{"formula": "KCuBeCl4", "sg": "I-4", "xc": "r²SCAN", "magnetic moment [μB per atom]": 0.00}